DFT results

Ne + La system (two neutral atoms in free space), lowest electronic state found, relative to the separate atoms
functional: scalar-relativistic CCSD(T)
remark: not checked against measurements; less sure, as one determinant describes the pair poorly
pair potential V(r) at r = 1.3 Å: 27.87 eV

LuNiP (#194), r2SCAN structure
functional: DFT (PBEsol)
Sharvin conductance per unit area through the (0001) plane: 0.440 ×10¹⁵ S/m²
Sharvin conductance per unit area through the (10-10) plane: 0.457 ×10¹⁵ S/m²
Sharvin conductance per unit area through the (11-20) plane: 0.455 ×10¹⁵ S/m²
Sharvin conductance per unit area through the (10-11) plane: 0.457 ×10¹⁵ S/m²

the Σ11 (995)/(-3 -3 13)[1-10] asymmetric tilt grain boundary in fcc Cu
functional: RPBE
remark: not checked against measurements; the work of separation may be too high; may not be converged; may depend on the cell's size
work of separation, W<sub>sep</sub>: 2.11 J m-2

gas-phase dissociative ionization e⁻ + SbH2(OEt) → SbH(OEt) + H⁺ + 2 e⁻
functional: ωB97M-V//ωB97X-D3(BJ)
remark: not checked against measurements
thermochemical threshold E<sub>th</sub>(0 K): 16.18 eV

CH<sub>3</sub>OH* → CH<sub>3</sub>* + OH* on Al-terminated Al<sub>3</sub>Ti(110)
functional: harmonic transition-state theory on r2SCAN+rVV10//rev-vdW-DF2
remark: the same calculation in rev-vdW-DF2 missed its lab check on barriers; may include the slab's own magnetism
decadic logarithm of the forward rate coefficient in s⁻¹ at 200 °C: 2.3
decadic logarithm of the forward rate coefficient in s⁻¹ at 300 °C: 4.3
decadic logarithm of the forward rate coefficient in s⁻¹ at 400 °C: 5.7
base-10 logarithm of the per-site reverse rate constant in s⁻¹ at 300 °C and unit coverages: -8.2
log10 of the fraction of gas-phase collisions with the surface that lead to reaction at 300 °C: -5.4

clean cubic TaN(100) in a distorted geometry, surface Ta atom (bonded to 5 N, and to F and C of the adsorbate; 0.1 Å below the adsorbate-free surface's top heavy atom) beside reacted hexafluorobutadiene (split into C4F2 (on N and Ta) and 4 × F (on Ta)), coverage 0.65 per nm²
functional: r2SCAN on r2SCAN+rVV10 geometries
remark: the thin slab distorts; the surface is metastable, as it has a lower form; other products may be lower
ground-state partial charge on Ta from Bader analysis: 2.45 e
Bader charge of Ta with the core hole (hole charge included): 1.98 e

4H-silicon carbide, Ta<sub>i</sub>, net spin 1 μB at charge +4 and 0 μB at charge +3
functional: HISS
remark: the same atoms are lower as another defect; an unsure charge correction
total mass-weighted distortion ΔQ (+4/+3): 2.59 amu^½ Å
maximum displacement of any atom between the q = +4 and q = +3 geometries: 0.17 Å

amorphous InGaZnO4, Zn atom (bonded to 4 O; 2.30 Å from the defect) at an O vacancy holding one H (charge -1; as H on metal; the missing O was bonded to 2 Ga and 1 Zn; nearest metals In at 2.0 Å, In at 2.1 Å, In at 2.4 Å, Ga at 2.8 Å and Ga at 3.5 Å)
functional: HSE06 on r2SCAN geometries
remark: such values missed their lab check; a learned potential made the glass; it may ionize in a larger cell; metals trap two of the electrons, and in HSE06 such forms are almost never as stable as charge +1
⁶⁷Zn quadrupolar coupling constant C_Q: 17.5 MHz

alpha-quartz SiO2 (P3221), interstitial Au, charge +2, spin 1/2, about C2 symmetry, nucleus: Si with 4 O at 1.57 to 1.70 Å, 2.88 Å from the atom with the most spin, mean of 2 alike
functional: PBEsol on HSE06 geometries
remark: the isotropic part lacks core polarization
isotropic hyperfine constant a(²⁹Si): 5.47 MHz
axial spin-dipolar term b of the ²⁹Si A-tensor (A∥ = a<sub>iso</sub> + 2b): 0.36 MHz

gaseous Ir(PF3)3, name: tris(trifluorophosphine)iridium
functional: ωB97M-V//ωB97X-D3(BJ)
r<sub>rms</sub> of the orbital vacated on vertical ionisation: 1.9 Å

clean Si(100)-p(2×2) with buckled dimers, reacted XeF2 (split into Xe (with no bond to the surface) and 2 × F (on Si)), coverage 0.85 per nm²
functional: r2SCAN on r2SCAN+rVV10 geometries
remark: other products may be lower
change in the vacuum energy level from the adsorbate-free to the adsorbate-covered surface: 0.05 eV

bare Ru(0001) surface, surface Ru atom (bonded to 9 Ru, and to O of the adsorbate; level with the adsorbate-free surface's top heavy atom) beside reacted AlMe2(OiPr) (split into C4H10AlO (on Ru) and CH3 (on Ru)), coverage 0.99 per nm²
functional: r2SCAN+rVV10
remark: other products may be lower
minimum Ru–Ru bond length: 2.59 Å
length of the longest ruthenium–ruthenium bond: 2.76 Å
substrate–adsorbate bond distance d(Ru–O): 2.16 Å

amorphous 4:1:1 indium-gallium-zinc oxide, In atom (neighbours O at 2.07, 2.08, 2.10, 2.18, 2.29 and 2.54 Å; nearest metal Zn at 3.06 Å; 4.94 Å from the defect) at an O vacancy (charge +1; the missing O was bonded to 1 In, 1 Ga and 2 Zn; nearest metals Ga at 1.8 Å, In at 2.3 Å, Zn at 2.3 Å, Zn at 2.5 Å and Zn at 3.4 Å)
functional: HSE06 on r2SCAN geometries
remark: not checked against measurements; a learned potential made the glass; it may ionize in a larger cell; this method's Ga and In couplings were 30 to 70% too small in two measured radicals; the isotropic part lacks core polarization; this form is never the stable one in HSE06
isotropic part of the ¹¹⁵In hyperfine tensor: 151 MHz
A<sub>min</sub>(¹¹⁵In) (hyperfine principal value of smallest magnitude): 146 MHz
middle eigenvalue of the In-115 hyperfine matrix (ordered by magnitude): 146 MHz
largest-magnitude principal value of the ¹¹⁵In hyperfine tensor: 161 MHz

hexagonal wurtzite AlN with a cation-site Mg fraction of 4.17% and an anion-site O fraction of 4.17%, stress-free, one quasi-random Al46Mg2N46O2 cell, lowest unconstrained path found for polarization reversal in 48 formula units
functional: r2SCAN meta-GGA
remark: not checked against measurements
polarisation switching barrier: 83.1 meV per formula unit

hydroxylated β-Ga2O3(010), with 5.8 terminal OH and 5.8 bridging OH per nm², Cl atom (in Cl3Hf; bonded to Hf; one of 2 alike) of the adsorbed product of the step O-H* + HfCl4 → O-HfCl3* + HCl, coverage 0.73 per nm²
functional: r2SCAN+rVV10
remark: the product may have lower forms
d(Cl–Hf): 2.38 Å
vertical offset Δz from the highest non-H atom of the pre-adsorption surface: 2.4 Å

AlN(10-10), with one NH2 on each top Al and one H on each top N, reaction N-AlMe(OiPr)* + NH2 → N-Al(OiPr)(CH2)* + NH3 (hydrogen abstraction by a radical; following N-H* + AlMe2(OiPr) → N-AlMe(OiPr)* + CH4; the grafted Al is bonded to one N and one NH2 of the surface), 0.93 nm² cell
functional: rev-vdW-DF2//r2SCAN+rVV10
remark: not checked against measurements; no other adsorption site was searched
adsorption energy E<sub>ads</sub> of the reactant (negative = exothermic): -0.25 eV

a Si dangling bond (backed by two Si and one O) near the interface of HfO2 on Si(001), 0.4 Å into the Si from interface 1, the upper (001) face of Si against HfO2, total charge +1, reaction: among the atoms of Si-H + H in a bond of the channel, a step that breaks Si-H, Si-O and Si-H and forms Si-Si, Si-H, O-H and Hf-O
functional: r2SCAN + transition-state theory with a kT/h prefactor
remark: one path at one site in one model; a more direct path may be much lower; not checked against measurements
decadic logarithm of the forward rate constant in 1/s, corrected for zero-point energy, at 125 °C: -21.5
decadic logarithm of the forward rate constant in 1/s, corrected for zero-point energy, at 400 °C: -7.2
log10 k<sub>r</sub> (s⁻¹, ZPE-corrected, T = 125 °C): -9.2
log10 k<sub>r</sub> (s⁻¹, ZPE-corrected, T = 400 °C): 0.1

SiH<sub>4</sub>* dissociation to SiH<sub>3</sub>* + H* on Cl/Mo(110) with 8.9 Cl atoms/nm², 1.12 nm² cell
functional: rev-vdW-DF2
remark: not checked against measurements; an adsorbed state may be short-lived; it may split as it lands; the layer rearranges into a higher form than its reference, and a lower one may exist
reaction energy with each species adsorbed separately: 0.13 eV

second transition state in the aqueous cleavage of the Si-N bond of Si(OH)2-NH in the ring Si(OH)2NH(SiH2NH) (a cluster model of silicon nitride) by H3PO4, 3 further explicit waters, etchant at 1 mol/L, associative path; at this point: Si-N breaks
functional: B3LYP-D4/C-PCM
distance between the central Si and the leaving N: 2.452 Å
imaginary-mode frequency ν<sub>i</sub> (magnitude): 146 cm^-1

a shorted capacitor of polar (Pca21) Hf0.5Zr0.5O2 (001) between Ti-ended TiN(111) electrodes, 8 cation planes thick, ordered alloy, rock-salt TiN strained to fit the film, abrupt single-domain model, polarization counted from cubic fluorite, with 1 O removed for each outermost cation at its top interface, polarized away from the top interface
functional: LDA on r2SCAN+rVV10 geometries
remark: not checked against measurements; the film became distorted at an interface; the reference film became distorted at an interface
change in the top electron barrier on going from the stoichiometric to the off-stoichiometric interface: 0.18 eV

aluminum (#225), (111) cleavage through a layer of interstitial H, 29.04 H per nm² or 2 per primitive cell of the plane, neutral cell, cut between atomic planes 2.30 Å apart
functional: r2SCAN meta-GGA
remark: the guests by themselves already part the crystal
rigid-body separation energy E<sub>sep</sub> at a crack opening of 0.25 Å: 0.149 J m-2
rigid-body separation energy E<sub>sep</sub> at a crack opening of 0.45 Å: 0.363 J m-2
rigid-body separation energy E<sub>sep</sub> at a crack opening of 0.65 Å: 0.578 J m-2
rigid-body separation energy E<sub>sep</sub> at a crack opening of 0.9 Å: 0.808 J m-2
rigid-body separation energy E<sub>sep</sub> at a crack opening of 1.4 Å: 1.127 J m-2
rigid-body separation energy E<sub>sep</sub> at a crack opening of 2.2 Å: 1.384 J m-2

one fluorine atom introduced into the amorphous TaN structure, mean over cells
functional: r2SCAN on a learned potential's geometries
remark: a learned potential made the glass; too high, as those sites weren't relaxed in DFT
median energy of its other sites above the most stable: 2.70 eV

cyclo[C(CH<sub>2</sub>CH<sub>3</sub>)(SiI)CHCHCHCH]* -> cyclo[C(CH<sub>2</sub>CH<sub>3</sub>)(Si)CHCHCHCH]* + I* on Si-terminated CoSi<sub>2</sub>(111)
functional: RPBE//rev-vdW-DF2
remark: not checked against measurements
reaction energy with each species adsorbed separately: -0.92 eV

Ni in place of one Si atom 1.5 Å below the Si-terminated IrSi(011) surface, axes b < a < c
functional: RPBE on rescaled rev-vdW-DF2 geometries
remark: the same calculation in rev-vdW-DF2 missed its lab check on pure metals
E<sub>sub</sub> (Ni replacing Si, vs. solid Si and FM solid Ni): 2.28 eV
solute segregation energy (zero at the corresponding site 4.5 Å deep, negative where this site is more stable): -0.41 eV

gaseous MnO2Cl⁻, quartet, anion of: chlorodioxomanganese
functional: B2GP-PLYP-D3(BJ)//ωB97X-D3(BJ)
remark: a ground state's spin is unsure; spin-contaminated
ΔE<sub>elec</sub> (doublet − quartet): -1.21 eV

SiO<sub>2</sub> on 4H-SiC(0001) and (000-1) (model 3), Si atom (bonded to 1 F at 1.60 Å and 3 C at 1.87 to 1.89 Å; bonded to the added F; 0.7 Å into the 4H-SiC from the interface at the Si face (0001) of 4H-SiC) at a Si dangling bond (backed by three C) with added F (charge 0; 0.1 Å into the amorphous SiO2 from the interface at the Si face (0001) of 4H-SiC) in a stack
functional: HSE06 ΔSCF
remark: atoms' shifts narrowly missed their lab check; one small model of the interface; the frozen core made Si's shifts 12% too large in test molecules
shift in the silicon 2p core-electron binding energy from its mean inside the pristine 4H-SiC: 0.83 eV

one oxygen atom introduced into the amorphous Ru<sub>50</sub>Ta<sub>50</sub> structure, mean over cells, without zero-point energy
functional: PBEsol on rescaled r2SCAN geometries
remark: not checked against measurements; a learned potential made the glass
solution energy per atom at the energetically most favourable site, relative to spin-triplet O<sub>2</sub>(g): -3.31 eV

Si in place of one Rh atom 3.3 Å below the Si-terminated MnP-type RhSi(011) surface, axes b < a < c
functional: rev-vdW-DF2
remark: this method missed its lab check on pure metals; a whole plane shifted sideways, so it may depend on the slab's size
substitution energy E<sub>sub</sub> (Si on the Rh site, elemental solid reference states): 2.37 eV

one scandium atom on an unsupported 1H-WS<sub>2</sub> monolayer with a pair of sulfur vacancies stacked directly above one another in the two faces
functional: rev-vdW-DF2 on r2SCAN+rVV10 geometries
remark: not checked against measurements
cross-layer diffusion barrier starting at the landing site: 5.10 eV

MoOI<sub>2</sub>(ads) → MoI<sub>2</sub>(ads) + O(ads) on Si-terminated Mo<sub>3</sub>Si(110)
functional: harmonic transition-state theory on rev-vdW-DF2
remark: this method missed its lab check on barriers; the saddle has no imaginary mode on a rigid slab
decadic logarithm of the forward rate coefficient in s⁻¹ at 200 °C: 3.3
decadic logarithm of the forward rate coefficient in s⁻¹ at 300 °C: 5.0
decadic logarithm of the forward rate coefficient in s⁻¹ at 400 °C: 6.1
base-10 logarithm of the per-site reverse rate constant in s⁻¹ at 300 °C and unit coverages: 7.2

an isolated pair of neutral Na atoms, lowest electronic state found, head-on collision, by centre-of-mass energy
functional: scalar-relativistic r2SCAN
remark: not checked against measurements
closest-approach distance at 1000 eV: 0.3275 Å
closest-approach distance at 3000 eV: 0.1954 Å

TiN(100) (clean surface), MoCl5 adsorbed on a full inhibitor layer of benzotriazole (bound by benzotriazole → C6H4N3* + ½ H2; 5.0 per nm²), less one molecule per cell,, 1.78 nm² cell
functional: transition-state theory on r2SCAN+rVV10
remark: not checked against measurements; it binds more strongly between the inhibitors; its electronic state is in doubt; the adsorbed precursor is ionized, so this holds only at about one per cell; with estimated vibrations
Arrhenius parameter E<sub>a</sub> of molecular desorption at 400 °C: 1.03 eV
log10 of the frequency factor for molecular desorption in s⁻¹ at 400 °C: 16.8
log10(k<sub>des</sub>/s⁻¹) for molecular desorption at 250 °C: 6.9
log10(k<sub>des</sub>/s⁻¹) for molecular desorption at 400 °C: 9.2
log10(k<sub>des</sub>/s⁻¹) for molecular desorption at 550 °C: 10.6